First-principles data

With transition-state theory on ωB97M-V//r²SCAN+rVV10, we obtain for the reaction O-H* + Si(nPr)(OMe)3 → O-Si(OMe)3* + C3H8 (first ligand exchange) on OH-covered a-SiO2 with 4.1 OH nm⁻² (1.45 nm² cell) (remark: r2SCAN+rVV10 missed its lab check on barriers; one patch of a glass that a learned potential made) a log10 of the rate constant in s⁻¹ from the adsorbed state at 100 °C of -17.4, a log10 of the rate constant in s⁻¹ from the adsorbed state at 200 °C of -11.0, a log10 of the rate constant in s⁻¹ from the adsorbed state at 300 °C of -6.9 and a log10 of the rate constant in s⁻¹ from the adsorbed state at 400 °C of -4.0.
Calculations on the reaction SiH2Cl2(g) → SiH2Cl* + Cl* (dissociative adsorption; SiH2Cl goes to the Si atom and Cl to the Ge atom) at neighbouring atoms of two dimers in one row (bare Si and bare Ge) on hydrogen-passivated (2×1) reconstruction of the silicon (001) surface, outside the reaction site (2.36 nm² cell) with transition-state theory on HSE06-D3(BJ)//r²SCAN+rVV10 (remark: r2SCAN+rVV10 missed its lab check on barriers) yield a log10 of the rate constant in s⁻¹ from the adsorbed state at 800 °C of 11.1 and a log10 of the rate constant in s⁻¹ from the adsorbed state at 1000 °C of 11.2.
Calculations on the reaction H* + H* → H2(g) (recombinative desorption) at two neighbouring rebonded atoms at a step's foot (Si-H and Si-H) on stepped Si(001)-2x1:H surface, SB steps, rebonded edge structure (4.73 nm² cell) with transition-state theory on ωB97M-V//r²SCAN+rVV10 (remark: r2SCAN+rVV10 missed its lab check on barriers) yield a log10 of the rate coefficient for crossing the barrier, in s⁻¹, at 400 °C of -6.7, a log10 of the rate coefficient for crossing the barrier, in s⁻¹, at 600 °C of -1.9, a log10 of the rate coefficient for crossing the barrier, in s⁻¹, at 800 °C of 1.1 and a log10 of the rate coefficient for crossing the barrier, in s⁻¹, at 1000 °C of 3.2.
Calculations on the reaction N-H* + ZnEt2 → N-ZnEt* + C2H6 (first ligand exchange) on β-Si3N4(0001) with 6.0 NH2 and 6.0 NH per nm² (1.50 nm² cell) with transition-state theory on HSE06-D3(BJ)//r²SCAN+rVV10 (remark: r2SCAN+rVV10 missed its lab check on barriers) yield a log10 of the rate constant in s⁻¹ from the adsorbed state at 300 °C of 2.2 and a log10 of the rate constant in s⁻¹ from the adsorbed state at 400 °C of 3.8.
Calculations on the reaction PH2C(CH3)3(g) → PHC(CH3)3* + H* (dissociative adsorption; PHC(CH3)3 goes to the In atom and H to the P atom) at the two atoms of one dimer (bare In and bare P) on InP (001) (clean, 2x4 mixed-dimer reconstruction) (2.77 nm² cell) with transition-state theory on HSE06-D3(BJ)//r²SCAN+rVV10 (remark: r2SCAN+rVV10 missed its lab check on barriers) yield a log10 of the rate constant in s⁻¹ from the adsorbed state at 400 °C of 4.3, a log10 of the rate constant in s⁻¹ from the adsorbed state at 550 °C of 5.8 and a log10 of the rate constant in s⁻¹ from the adsorbed state at 700 °C of 6.9.
Calculations on the reaction N-H* + MgCp2 → N-Mg(C5H5)* + CpH (first ligand exchange) on AlN(10-10), outermost Al atoms each bonded to one NH2, outermost N atoms each bonded to one H (0.93 nm² cell) with transition-state theory on rev-vdW-DF2//r²SCAN+rVV10 (remark: r2SCAN+rVV10 missed its lab check on barriers; a higher saddle may lie on the way; the products lie above the transition state) yield a log10 of the rate constant in s⁻¹ from the adsorbed state at 100 °C of 2.3, a log10 of the rate constant in s⁻¹ from the adsorbed state at 200 °C of 4.6, a log10 of the rate constant in s⁻¹ from the adsorbed state at 300 °C of 6.1 and a log10 of the rate constant in s⁻¹ from the adsorbed state at 400 °C of 7.1.
With transition-state theory on r²SCAN+rVV10, we obtain for the etch step *NbCl2 + *Cl → NbCl3(g) (the Nb is an adatom, and takes Cl from the terrace) on Nb(110) with 3.3×10¹⁴ Cl/cm² on its terrace (1.23 nm² cell) (remark: not checked against measurements; the products lie above the transition state) a log10 of the rate coefficient for barrier crossing in s⁻¹ at 25 °C of 2.5, a log10 of the rate coefficient for barrier crossing in s⁻¹ at 250 °C of 7.0 and a log10 of the rate coefficient for barrier crossing in s⁻¹ at 600 °C of 9.4.
Calculations on the reaction H* + H* → H2(g) (recombinative desorption) at neighbouring atoms of two dimers in one row (Ge-H and Ge-H) on otherwise adsorbate-free Ge(001)-2×1 at +1.5% in-plane strain (2.64 nm² cell) with transition-state theory on RPBE//r²SCAN+rVV10 (remark: r2SCAN+rVV10 missed its lab check on barriers) yield a log10 of the rate coefficient for crossing the barrier, in s⁻¹, at 300 °C of 2.3, a log10 of the rate coefficient for crossing the barrier, in s⁻¹, at 400 °C of 3.9 and a log10 of the rate coefficient for crossing the barrier, in s⁻¹, at 500 °C of 5.1.